Computed values

[HSE06 on r²SCAN geometries] amorphous In-Ga-Zn-O (In:Ga:Zn = 1:1:4), Zn atom (bonded to 4 O at 1.92 to 2.08 Å), defect-free, quenched sample 5 (remark: such values missed their lab check; a learned potential made the glass): nuclear quadrupole coupling constant C_Q of ⁶⁷Zn = 28.1 MHz
[HSE06 on r²SCAN geometries] amorphous Ga-Zn oxide (Ga:Zn = 1:5), Zn atom (bonded to 4 O at 1.91 to 2.01 Å), defect-free, quenched sample 6 (remark: such values missed their lab check; a learned potential made the glass): nuclear quadrupole coupling constant C_Q of ⁶⁷Zn = 11.0 MHz
[DFT-r2SCAN] amorphous oxide of In and Zn in the atomic ratio 1:2, Zn atom (bonded to 3 O; to 4 O without the defect; 1.66 Å from the defect) at an O vacancy with one H 2.6 Å away (charge -1; as H on metal; the missing O was bonded to 2 In and 1 Zn; the metals nearest to the vacant site are Zn at 1.7 Å, In at 1.7 Å, In at 1.9 Å, In at 3.2 Å and Zn at 3.7 Å) (remark: such values missed their lab check; a learned potential made the glass; metals trap two of the electrons, and in HSE06 such forms are almost never as stable as charge +1): nuclear quadrupole coupling constant C_Q of ⁶⁷Zn = -9.5 MHz, quadrupolar asymmetry = 0.81
[DFT-r2SCAN] amorphous In-Ga-Zn-O (In:Ga:Zn = 5:1:3), Zn atom (neighbours O at 1.87, 1.87 and 1.98 Å; nearest metal In at 3.12 Å; 2.34 Å from the defect) at an O vacancy (charge +2; the missing O was bonded to 1 In and 3 Zn; nearest metals Zn at 2.2 Å, In at 2.2 Å, Zn at 2.3 Å, Zn at 2.3 Å and In at 2.8 Å) (remark: such values missed their lab check; a learned potential made the glass): nuclear quadrupole coupling constant C_Q of ⁶⁷Zn = 49.3 MHz, quadrupolar asymmetry = 0.56
[HSE06 on r²SCAN geometries] amorphous oxide of In and Zn in the atomic ratio 1:3, Zn atom (bonded to 4 O; 3.99 Å from the defect) (the higher in coupling of 2 such) at an O vacancy with one H 3.0 Å away (charge -1; as H on metal; the missing O was bonded to 1 In and 3 Zn; the metals nearest to the vacant site are Zn at 1.4 Å, Zn at 1.5 Å, In at 2.1 Å, Zn at 2.5 Å and Zn at 3.2 Å) (remark: such values missed their lab check; a learned potential made the glass; it may ionize in a larger cell; metals trap two of the electrons, and in HSE06 such forms are almost never as stable as charge +1): nuclear quadrupole coupling constant C_Q of ⁶⁷Zn = 29.2 MHz
[HSE06 on r²SCAN geometries] amorphous oxide of In and Zn in the atomic ratio 1:5, Zn atom (bonded to 4 O; 3.77 Å from the defect) at an O vacancy (charge +2; the missing O was bonded to 4 Zn; nearest metals Zn at 1.9 Å, Zn at 2.0 Å, Zn at 2.1 Å, Zn at 2.9 Å and Zn at 3.3 Å) (remark: such values missed their lab check; a learned potential made the glass): nuclear quadrupole coupling constant C_Q of ⁶⁷Zn = 25.4 MHz
[DFT-r2SCAN] amorphous In-Ga-Zn oxide (In:Ga:Zn = 1:3:6), Zn atom (bonded to 4 O; 2.50 Å from the defect) at interstitial H (charge +1; as a hydroxyl; nearest metals Zn at 2.4 Å, Zn at 2.4 Å, Zn at 2.5 Å, Ga at 2.6 Å and Zn at 2.6 Å) (remark: such values missed their lab check; a learned potential made the glass): nuclear quadrupole coupling constant C_Q of ⁶⁷Zn = -29.1 MHz, quadrupolar asymmetry = 0.09
[LAK on r²SCAN geometries] amorphous In-Ga-Zn-O (In:Ga:Zn = 1:1:2), Zn atom (with a share of the trapped electrons; neighbours O at 2.07, 2.12 and 2.15 Å; nearest metal Ga at 2.34 Å; 3.4 Å from the defect) at interstitial H (charge -1; as a hydroxyl; nearest metals Ga at 2.3 Å, Zn at 2.5 Å, Ga at 2.5 Å, Ga at 2.8 Å and Zn at 3.0 Å) (remark: such values missed their lab check; a learned potential made the glass; metals trap two of the electrons, and in HSE06 such forms are almost never as stable as charge +1; includes a lasting rearrangement of the glass; the sign means little, as η is near 1): nuclear quadrupole coupling constant C_Q of ⁶⁷Zn = 28.6 MHz, quadrupolar asymmetry = 0.87
[LAK on r²SCAN geometries] amorphous In-Ga-Zn-O (In:Ga:Zn = 4:2:3), Zn atom (bonded to 4 O; to 5 O without the defect; 3.50 Å from the defect) at an O vacancy with one H 2.8 Å away (charge -1; as H on metal; the missing O was bonded to 3 In; the metals nearest to the vacant site are In at 1.9 Å, In at 2.0 Å, In at 2.5 Å, In at 3.1 Å and In at 3.2 Å) (remark: such values missed their lab check; a learned potential made the glass; metals trap two of the electrons, and in HSE06 such forms are almost never as stable as charge +1; the sign means little, as η is near 1): nuclear quadrupole coupling constant C_Q of ⁶⁷Zn = -13.8 MHz
[DFT-r2SCAN] amorphous In-Ga-Zn-O (In:Ga:Zn = 1:4:1), Zn atom (bonded to 5 O at 1.89 to 2.34 Å), defect-free, quenched sample 5 (remark: such values missed their lab check; a learned potential made the glass): nuclear quadrupole coupling constant C_Q of ⁶⁷Zn = -27.0 MHz, quadrupolar asymmetry = 0.77
[DFT-r2SCAN] amorphous In-Zn oxide (In:Zn = 1:1), Zn atom (bonded to 3 O; to 4 O without the defect; 2.35 Å from the defect) at an O vacancy (charge 0; the missing O was bonded to 1 In and 3 Zn; nearest metals In at 1.9 Å, Zn at 2.0 Å, Zn at 2.3 Å, Zn at 2.4 Å and In at 2.9 Å) (remark: such values missed their lab check; a learned potential made the glass; it may ionize in a larger cell): nuclear quadrupole coupling constant C_Q of ⁶⁷Zn = 45.9 MHz, quadrupolar asymmetry = 0.41
[LAK on r²SCAN geometries] amorphous oxide of Ga and Zn in the atomic ratio 1:2, Zn atom (with a share of the trapped electrons; neighbours O at 2.00, 2.01 and 2.03 Å; nearest metal Zn at 2.53 Å; 4.54 Å from the defect) at interstitial H (charge -1; as a hydroxyl; nearest metals Zn at 2.4 Å, Ga at 2.6 Å, Zn at 2.6 Å, Ga at 2.6 Å and Zn at 3.0 Å) (remark: such values missed their lab check; a learned potential made the glass; metals trap two of the electrons, and in HSE06 such forms are almost never as stable as charge +1): nuclear quadrupole coupling constant C_Q of ⁶⁷Zn = 13.6 MHz, quadrupolar asymmetry = 0.80
[LAK on r²SCAN geometries] amorphous In-Ga-Zn-O (In:Ga:Zn = 2:1:2), Zn atom (bonded to 4 O; 2.69 Å from the defect) at interstitial H (charge -1; as a hydroxyl; nearest metals Zn at 2.4 Å, In at 2.5 Å, Zn at 2.7 Å, In at 2.9 Å and In at 3.0 Å) (remark: such values missed their lab check; a learned potential made the glass; it may ionize in a larger cell; metals trap two of the electrons, and in HSE06 such forms are almost never as stable as charge +1): nuclear quadrupole coupling constant C_Q of ⁶⁷Zn = -20.3 MHz
[HSE06 on r²SCAN geometries] amorphous In-Ga-Zn oxide (In:Ga:Zn = 2:1:3), Zn atom (bonded to 4 O; 3.56 Å from the defect) at an O vacancy holding one H (charge +1; as H on metal; the missing O was bonded to 2 In and 2 Zn; nearest metals Zn at 2.0 Å, In at 2.3 Å, In at 2.3 Å, Zn at 3.0 Å and Zn at 3.1 Å) (remark: such values missed their lab check; a learned potential made the glass): nuclear quadrupole coupling constant C_Q of ⁶⁷Zn = -26.4 MHz
[LAK on r²SCAN geometries] amorphous In-Ga-Zn oxide (In:Ga:Zn = 2:3:1), Zn atom (bonded to 5 O; 3.64 Å from the defect) at interstitial H (charge +1; as a hydroxyl; nearest metals Zn at 2.3 Å, Ga at 2.6 Å, In at 2.6 Å, In at 2.7 Å and Ga at 2.9 Å) (remark: such values missed their lab check; a learned potential made the glass; the sign means little, as η is near 1): nuclear quadrupole coupling constant C_Q of ⁶⁷Zn = -6.3 MHz
[DFT-r2SCAN] glassy InGaZnO4, Zn atom (bonded to 4 O; 3.40 Å from the defect) at interstitial H (charge +1; as a hydroxyl; nearest metals Ga at 2.6 Å, In at 2.7 Å, In at 2.7 Å, Ga at 3.0 Å and Zn at 3.4 Å) (remark: such values missed their lab check; a learned potential made the glass; includes a lasting rearrangement of the glass): nuclear quadrupole coupling constant C_Q of ⁶⁷Zn = 27.2 MHz, quadrupolar asymmetry = 0.30
[DFT-r2SCAN] amorphous oxide of Ga and Zn in the atomic ratio 1:1, Zn atom (bonded to 4 O at 1.87 to 2.28 Å), defect-free, quenched sample 4 (remark: such values missed their lab check; a learned potential made the glass): nuclear quadrupole coupling constant C_Q of ⁶⁷Zn = 37.2 MHz, quadrupolar asymmetry = 0.71
[DFT-r2SCAN] amorphous In-Ga-Zn-O (In:Ga:Zn = 1:2:1), Zn atom (bonded to 4 O and 1 H; to 4 O without the defect; 2.20 Å from the defect) at an O vacancy holding two H (charge 0; as two H on metals; the missing O was bonded to 2 Ga and 1 Zn; nearest metals Ga at 1.7 Å, Zn at 2.6 Å, Ga at 2.6 Å, Ga at 3.1 Å and Ga at 3.1 Å) (remark: such values missed their lab check; a learned potential made the glass; includes a lasting rearrangement of the glass; the sign means little, as η is near 1): nuclear quadrupole coupling constant C_Q of ⁶⁷Zn = -33.5 MHz, quadrupolar asymmetry = 0.97
[HSE06 on r²SCAN geometries] amorphous In-Ga-Zn-O (In:Ga:Zn = 5:1:6), Zn atom (bonded to 4 O; 3.76 Å from the defect) at an O vacancy holding one H (charge -1; as H on metal; the missing O was bonded to 2 In and 2 Zn; nearest metals Zn at 1.8 Å, In at 1.9 Å, In at 1.9 Å, Zn at 2.5 Å and Zn at 3.1 Å) (remark: such values missed their lab check; a learned potential made the glass; the structure isn't a minimum in HSE06; metals trap two of the electrons, and in HSE06 such forms are almost never as stable as charge +1): nuclear quadrupole coupling constant C_Q of ⁶⁷Zn = 21.4 MHz
[HSE06 on r²SCAN geometries] amorphous In-Ga-Zn-O (In:Ga:Zn = 10:1:1), Zn atom (bonded to 5 O; to 4 O without the defect; 3.37 Å from the defect) at interstitial H (charge -1; as a hydroxyl; nearest metals Ga at 2.5 Å, In at 2.7 Å, In at 2.9 Å, In at 2.9 Å and In at 2.9 Å) (remark: such values missed their lab check; a learned potential made the glass; metals trap two of the electrons, and in HSE06 such forms are almost never as stable as charge +1): nuclear quadrupole coupling constant C_Q of ⁶⁷Zn = -15.4 MHz
[DFT-r2SCAN] amorphous oxide of Ga and Zn in the atomic ratio 5:1, Zn atom (bonded to 4 O; 3.58 Å from the defect) at an O vacancy with one H 2.8 Å away (charge -1; as H on metal; the missing O was bonded to 3 Ga; the metals nearest to the vacant site are Ga at 1.5 Å, Ga at 1.6 Å, Ga at 2.3 Å, Ga at 2.9 Å and Ga at 3.1 Å) (remark: such values missed their lab check; a learned potential made the glass; metals trap two of the electrons): nuclear quadrupole coupling constant C_Q of ⁶⁷Zn = 30.8 MHz, quadrupolar asymmetry = 0.80
[DFT-r2SCAN] amorphous In-Ga-Zn-O (In:Ga:Zn = 3:1:1), Zn atom (bonded to 4 O; 3.79 Å from the defect) at an O vacancy with one H 2.2 Å away (charge -1; as H on metal; the missing O was bonded to 2 In and 1 Zn; the metals nearest to the vacant site are In at 1.6 Å, Zn at 1.7 Å, In at 2.4 Å, Ga at 3.3 Å and In at 3.5 Å) (remark: such values missed their lab check; a learned potential made the glass; it may ionize in a larger cell; metals trap two of the electrons, and in HSE06 such forms are almost never as stable as charge +1): nuclear quadrupole coupling constant C_Q of ⁶⁷Zn = 19.9 MHz, quadrupolar asymmetry = 0.73
[HSE06 on r²SCAN geometries] amorphous In-Ga-Zn-O (In:Ga:Zn = 3:2:1), Zn atom (bonded to 4 O; 4.00 Å from the defect) at an O vacancy holding one H (charge +1; as H on metal; the missing O was bonded to 2 In, 1 Ga and 1 Zn; nearest metals Ga at 1.8 Å, Zn at 2.1 Å, In at 2.2 Å, In at 2.5 Å and In at 3.4 Å) (remark: such values missed their lab check; a learned potential made the glass): nuclear quadrupole coupling constant C_Q of ⁶⁷Zn = 22.1 MHz
[DFT-r2SCAN] amorphous In-Ga-Zn-O (In:Ga:Zn = 4:1:1), Zn atom (bonded to 4 O at 1.95 to 2.14 Å), defect-free, quenched sample 6 (remark: such values missed their lab check; a learned potential made the glass): nuclear quadrupole coupling constant C_Q of ⁶⁷Zn = 21.3 MHz, quadrupolar asymmetry = 0.25
[DFT-r2SCAN] amorphous oxide of In and Zn in the atomic ratio 2:1, Zn atom (bonded to 4 O; 3.65 Å from the defect) at an O vacancy holding one H (charge +1; as H on metal; the missing O was bonded to 3 In; nearest metals In at 1.7 Å, In at 2.0 Å, In at 3.3 Å, Zn at 3.5 Å and In at 3.6 Å) (remark: such values missed their lab check; a learned potential made the glass; includes a lasting rearrangement of the glass): nuclear quadrupole coupling constant C_Q of ⁶⁷Zn = 21.4 MHz, quadrupolar asymmetry = 0.62